DFT results

r2SCAN+rVV10//rev-vdW-DF2 run on layer of O adatoms on C54-TiSi₂(131) with Si/Ti termination (lattice constants a < b < c), cell cross-section 1.11 nm^2 (remark: not checked against measurements; the surface itself rearranges; lies above a mixture of thinner and denser layers in rev-vdW-DF2) finished: mean reaction energy per adsorbate for forming the adlayer from O₂(g), at 13.6 nm⁻² = -4.02 eV
RPBE//rev-vdW-DF2 run on CN/CoSi₂(111) adlayer system with Si termination, cell cross-section 1.12 nm^2 (remark: not checked against measurements; the surface itself rearranges; at best metastable in rev-vdW-DF2) finished: adsorbate formation energy, averaged over all adsorbates at 11.7/nm², with respect to CH₄(g), NH₃(g) and H₂(g) = 3.51 eV, adsorbate formation energy, averaged over all adsorbates at 13.5/nm², with respect to CH₄(g), NH₃(g) and H₂(g) = 3.87 eV
r2SCAN+rVV10//rev-vdW-DF2 run on N(CH₃)₂/NiSi₂(111) adlayer system with Si termination, cell cross-section 1.15 nm^2 (remark: not checked against measurements) finished: adsorbate formation energy, averaged over all adsorbates at 0.9/nm², with respect to CH₄(g), NH₃(g) and H₂(g) = 1.00 eV, adsorbate formation energy, averaged over all adsorbates at 1.7/nm², with respect to CH₄(g), NH₃(g) and H₂(g) = 1.00 eV, adsorbate formation energy, averaged over all adsorbates at 2.6/nm², with respect to CH₄(g), NH₃(g) and H₂(g) = 1.02 eV, adsorbate formation energy, averaged over all adsorbates at 3.5/nm², with respect to CH₄(g), NH₃(g) and H₂(g) = 1.07 eV, adsorbate formation energy, averaged over all adsorbates at 4.3/nm², with respect to CH₄(g), NH₃(g) and H₂(g) = 1.20 eV, adsorbate formation energy, averaged over all adsorbates at 5.2/nm², with respect to CH₄(g), NH₃(g) and H₂(g) = 1.41 eV
rev-vdW-DF2 run on adlayer of dmpd on Ru(10-15), 1.69 nm² cell, dmpd: 2,4-dimethylpentadienyl (remark: not checked against measurements; a forced packing, past saturation) finished: average formation energy per adsorbate with respect to CH₄ and H₂ gases, 3.0 adsorbates/nm² = 5.00 eV
RPBE//rev-vdW-DF2 run on an adlayer of CHC on Ni/Si-terminated NiSi(010) (axes b < a < c), 1.16 nm² cell (remark: not checked against measurements) finished: average formation energy per adsorbate with respect to CH₄ and H₂ gases, 0.9 adsorbates/nm² = 3.46 eV
optB88-vdW//rev-vdW-DF2 run on CH₃O overlayer on the Al-terminated (110) face of γ-TiAl, cell cross-section 1.37 nm^2 (remark: not checked against measurements; the surface itself rearranges) finished: adsorbate formation energy, averaged over all adsorbates at 7.3/nm², with respect to CH₄(g), H₂O(g) and H₂(g) = -0.36 eV
r2SCAN+rVV10//rev-vdW-DF2 run on an adlayer of CH3CH(CH2)CH3 on Al-terminated Al3Ta(110), 1.4 nm² cell (remark: not checked against measurements; at best metastable in rev-vdW-DF2; may be far too high, as forms that rebuild the surface were set aside) finished: average formation energy per adsorbate with respect to CH₄ and H₂ gases, 6.5 adsorbates/nm² = 3.53 eV
RPBE//rev-vdW-DF2 run on NH₂(ads) on Rh(111), cell cross-section 1.01 nm^2 (remark: lies above a mixture of thinner and denser layers in rev-vdW-DF2) finished: average formation energy per adsorbate with respect to NH₃ and H₂ gases, 9.9 adsorbates/nm² = 0.58 eV
r2SCAN+rVV10//rev-vdW-DF2 run on CH₃O-covered Si-terminated (10-11) surface of hexagonal MoSi₂, cell cross-section 1.07 nm^2 (remark: not checked against measurements; the surface itself rearranges) finished: adsorbate formation energy, averaged over all adsorbates at 5.6/nm², with respect to CH₄(g), H₂O(g) and H₂(g) = -0.05 eV, adsorbate formation energy, averaged over all adsorbates at 6.6/nm², with respect to CH₄(g), H₂O(g) and H₂(g) = 0.02 eV, adsorbate formation energy, averaged over all adsorbates at 8.4/nm², with respect to CH₄(g), H₂O(g) and H₂(g) = 0.12 eV
RPBE//rev-vdW-DF2 run on surface-bound CH₃CH(CH₂)CH₃ on the mixed Al/Sc-terminated (111) plane of Al₃Sc, cell cross-section 1.16 nm^2 (remark: not checked against measurements; the surface itself rearranges; at best metastable in rev-vdW-DF2; a forced packing, past saturation; may be far too high, as forms that rebuild the surface were set aside) finished: average formation energy per adsorbate with respect to CH₄ and H₂ gases, 6.9 adsorbates/nm² = 5.46 eV
rev-vdW-DF2 run on Cp-covered Si-terminated NbSi₂(10-12), cell cross-section 1.53 nm^2 (remark: not checked against measurements) finished: average formation energy per adsorbate with respect to CH₄ and H₂ gases, 0.7 adsorbates/nm² = 5.09 eV, average formation energy per adsorbate with respect to CH₄ and H₂ gases, 1.3 adsorbates/nm² = 5.16 eV, average formation energy per adsorbate with respect to CH₄ and H₂ gases, 2.0 adsorbates/nm² = 5.26 eV, average formation energy per adsorbate with respect to CH₄ and H₂ gases, 2.6 adsorbates/nm² = 5.35 eV, average formation energy per adsorbate with respect to CH₄ and H₂ gases, 3.3 adsorbates/nm² = 5.42 eV, average formation energy per adsorbate with respect to CH₄ and H₂ gases, 3.9 adsorbates/nm² = 5.54 eV
rev-vdW-DF2 run on adlayer of atomic Si on Ni-terminated δ-Ni₂Si(100) (axes b < a < c), cell cross-section 1.05 nm^2 (remark: not checked against measurements) finished: average formation energy per adsorbate with respect to SiH₄ and H₂ gases, 15.3 adsorbates/nm² = -0.50 eV